Computed values

* Ba₃Au₄In₂ (C2/m, no. 12), -2.4% uniaxial strain along [010], other dimensions held: OFR2 near-Fermi-level density of states (DOS, window half-width ≈ 0.2 eV) 0.636 states/eV per atom